{"compound": "Al2AuCs3Fe2H12", "space_group": "P-1, #2", "system": "(130) face, no spin", "method": "r²SCAN+rVV10", "surface energy per unit area [J/m2]": 0.20}
{"compound": "BiGaIn2O5", "space_group": "P-6m2, #187", "method": "DFT-r2SCAN", "optical transmission window width above the lowest-energy plasmon [eV]": 0.08, "spectral width of the hyperbolic region [eV]": 0.87, "C* value in CIELAB colour space": 22, "color coordinate L*": 53, "a* value": 10, "CIELAB yellow-blue coordinate b*": -20}
{"compound": "AlGdNb2O6", "space_group": "C2, #5", "method": "DFT-r2SCAN", "average volume per atom [Å3/atom]": 12.4}
{"compound": "HV", "space_group": "Cccm, #66", "system": "(110) face", "method": "DFT-r2SCAN", "surface energy per unit area [J/m2]": 1.57}
{"compound": "Re2B", "space_group": "C2/m", "method": "a learned potential, on a structure that the potential relaxed and DFT didn't", "volume of the MLFF-optimized structure without DFT optimization [Å3/atom]": 11.52, "MLFF formation energy E_form of the MLFF-optimised structure without DFT re-optimisation [eV atom⁻¹]": -0.192, "ΔE_MLIP vs. competing phases (MLIP-relaxed, not DFT-relaxed) [meV/atom]": 39}
{"compound": "BePO2N", "space_group": "Cc", "method": "DFT-r2SCAN", "average volume per atom [Å3/atom]": 10.2}
{"compound": "AlGaRe2Si2", "space_group": "P4mm, #99", "method": "HSEsol", "total magnetic moment per atom [Bohr magnetons per atom]": 0.00}
{"compound": "N2ZnZr", "space_group": "Pna2_1, #33", "method": "DFT-r2SCAN", "shear modulus of elasticity [GPa]": 43.9, "modulus of elasticity in tension [GPa]": 120}
{"compound": "Ba2InO6Pb", "space_group": "C2/m, #12", "method": "r²SCAN+rVV10", "calculated density [g/cm^3]": 7.57, "energy relative to competing phases [meV/atom]": 71, "cohesion energy [eV atom⁻¹]": 4.76, "DOS(EF) [per eV per atom]": 0.48}
{"compound": "Hf7O16Ti", "space_group": "F-43m, #216", "method": "DFT-PBEsol", "ion-clamped dielectric constant": 5.40, "min. optical phonon freq. (Γ point) [cm^-1]": 87, "frequency of the highest optical mode at the Γ point (LO–TO splitting included) [cm^-1]": 748, "mean infrared-active phonon frequency [cm^-1]": 166}
{"compound": "CNb2Pb", "space_group": "P6_3/mmc, #194", "method": "DFT-r2SCAN", "average volume per atom [Å3/atom]": 16.7}
{"compound": "SiSeS", "space_group": "I41/a", "method": "DFT-r2SCAN", "average volume per atom [Å3/atom]": 41.2}
{"compound": "Cs2O3SnSr", "space_group": "P2_1/m, #11", "method": "DD-r²SCANH with spin-orbit coupling", "calculated bandgap energy [eV]": 4.00}
{"compound": "HfO4Ti", "space_group": "I-4m2, #119", "method": "DFT-r2SCAN", "average volume per atom [Å3/atom]": 12.7}
{"compound": "CaO4Zn3", "space_group": "Pmn2_1, #31", "method": "DFT-r2SCAN", "calculated density [g/cm^3]": 4.80, "energy relative to competing phases [meV/atom]": 43, "cohesion energy [eV atom⁻¹]": 4.22}
{"compound": "InAl4N5", "space_group": "P21", "system": "temperature: 300, grain: 20, mass of: In, mass: 27.0", "method": "Boltzmann equation in the hybrid HSE06, with In's mass set to 27", "κl,avg (grain size 20 nm, T = 300 K, BTE/HSE06, mass of one species changed) [W/m·K]": 18.67}